(1 1 0)-oriented HfPdCu surface (P4/mmm), 9.5 Å film by PBEsol => D(E) averaged from about 0.2 eV below to about 0.2 eV above EF 0.536 states/eV per atom
YRhAu2 (I4/mmm) by HSE06 => D(E) averaged from about 0.2 eV below to about 0.2 eV above EF 0.229 states/eV per atom, ⟨vF⟩ 6.289 10⁵ m/s
Ir3ZnGa2 (P4/mmm) by r2SCAN => D(E) averaged from about 0.2 eV below to about 0.2 eV above EF 0.172 states/eV per atom
(1 0 0)-oriented LaRhNiP2 surface (P4/nmm), 6.1 Å film by r2SCAN+rVV10 => D(E) averaged from about 0.2 eV below to about 0.2 eV above EF 0.520 states/eV per atom
UGe3 (Pm-3m) by mBEEF => D(E) averaged from about 0.2 eV below to about 0.2 eV above EF 0.989 states/eV per atom, ⟨vF⟩ 3.185 10⁵ m/s
Sc4Co2Cu (R-3m), (10-11) surface, 11.2 Å film by HISS => D(E) averaged from about 0.2 eV below to about 0.2 eV above EF 0.580 states/eV per atom
Ni2InGa2 (P-3m1), (0001) surface, 9.7 Å film by PBEsol => D(E) averaged from about 0.2 eV below to about 0.2 eV above EF 0.375 states/eV per atom
Hf3RuPd2 (P4/mmm), (110) surface, 4.5 Å film by PBEsol => D(E) averaged from about 0.2 eV below to about 0.2 eV above EF 0.779 states/eV per atom
(1 0 0)-oriented NbPt4Pd2 surface (C2/m), 8.7 Å film by r2SCAN+SOC => D(E) averaged from about 0.2 eV below to about 0.2 eV above EF 0.832 states/eV per atom
(10-10)-oriented TiCu3 surface (P63/mmc), 9.2 Å film by HSE06 => D(E) averaged from about 0.2 eV below to about 0.2 eV above EF 0.447 states/eV per atom
(10-10)-oriented MAX-phase Ti2GaC surface, 10.5 Å film by HSE06 => D(E) averaged from about 0.2 eV below to about 0.2 eV above EF 0.359 states/eV per atom
CaNiSi2 (Cmcm), (001) surface, 5.8 Å film by LDA (remark: doubtful) => D(E) averaged from about 0.2 eV below to about 0.2 eV above EF 0.692 states/eV per atom
Pd4Ni, (001) film, about 9 Å thick ({100} on the underlying cubic axes), with Au for the outermost Pd by LDA => D(E) averaged from about 0.2 eV below to about 0.2 eV above EF 1.057 states/eV per atom, spin polarisation near the Fermi level -58.54 %, maximum local spin moment 0.758 μB
(10-10)-oriented ScV2B6 surface (P6/mmm), 13.6 Å film by r2SCAN => D(E) averaged from about 0.2 eV below to about 0.2 eV above EF 0.273 states/eV per atom
(1 0 0)-oriented Au5Ga2Ge2 surface (C2/m), 10.7 Å film by PBEsol => D(E) averaged from about 0.2 eV below to about 0.2 eV above EF 0.382 states/eV per atom
NbWSSe3 (Pmn21), two-dimensional crystal, 1 layer by OFR2 => D(E) averaged from about 0.2 eV below to about 0.2 eV above EF 0.451 states/eV per atom
HfZrCN (P3m1) by r2SCAN+SOC => D(E) averaged from about 0.2 eV below to about 0.2 eV above EF 0.227 states/eV per atom
(1 0 1)-oriented BaFe2Si2 surface (I4/mmm), 7.6 Å film by PBEsol => D(E) averaged from about 0.2 eV below to about 0.2 eV above EF 0.858 states/eV per atom, spin polarisation near the Fermi level -39.24 %, maximum local spin moment 1.562 μB
Sr2Ag2Ge (C2/c) by HSEsol => D(E) averaged from about 0.2 eV below to about 0.2 eV above EF 0.137 states/eV per atom
(0 1 0)-oriented Y2PdGa2 surface (C2/m), 4.3 Å film by BEEF-vdW => D(E) averaged from about 0.2 eV below to about 0.2 eV above EF 0.926 states/eV per atom
RuRh (P-3m1) by HSE06 => D(E) averaged from about 0.2 eV below to about 0.2 eV above EF 0.804 states/eV per atom, ⟨vF⟩ 5.767 10⁵ m/s
(1 0 0)-oriented Sb4SeTe5 surface (Imm2), 6.5 Å film by PBEsol => D(E) averaged from about 0.2 eV below to about 0.2 eV above EF 0.388 states/eV per atom
(1 1 0)-oriented Y2PtAl surface (P4/mmm), 10.0 Å film by r2SCAN+D3(BJ)+SOC => D(E) averaged from about 0.2 eV below to about 0.2 eV above EF 0.593 states/eV per atom
(1 0 0)-oriented MgPdGa surface (I4mm), 8.1 Å film by PBEsol => D(E) averaged from about 0.2 eV below to about 0.2 eV above EF 0.352 states/eV per atom
RuNiSi, slab model of the (001) surface, about 10 Å thick (on the ordered crystal's own axes), with Ir for the outermost Ni by optB88-vdW => D(E) averaged from about 0.2 eV below to about 0.2 eV above EF 0.896 states/eV per atom
PtPdTe3Se (P3m1), two-dimensional crystal, 2 layers by rVV10 => D(E) averaged from about 0.2 eV below to about 0.2 eV above EF 0.502 states/eV per atom
(11-20)-oriented CrRu3 surface (P-6m2), 6.7 Å film by HSE06 (remark: doubtful) => D(E) averaged from about 0.2 eV below to about 0.2 eV above EF 0.713 states/eV per atom
Pd2AgSb, (110) film, about 9 Å thick (on the ordered crystal's own axes), with Au for the outermost Ag by mBEEF => D(E) averaged from about 0.2 eV below to about 0.2 eV above EF 0.512 states/eV per atom
TaSn2S4Se2 (Cm), two-dimensional crystal, 1 layer by HSE06+D3(BJ) => D(E) averaged from about 0.2 eV below to about 0.2 eV above EF 0.157 states/eV per atom
IrZn2Ge, slab model of the (0001) surface, about 8 Å thick (on the ordered crystal's own axes) by LDA => D(E) averaged from about 0.2 eV below to about 0.2 eV above EF 0.229 states/eV per atom
(1 1 0)-oriented AuGa surface (Pnma), 6.2 Å film by SG4 => D(E) averaged from about 0.2 eV below to about 0.2 eV above EF 0.280 states/eV per atom
ScHCl (R-3m), two-dimensional crystal, 1 layer by r2SCAN+D3(BJ) => D(E) averaged from about 0.2 eV below to about 0.2 eV above EF 0.198 states/eV per atom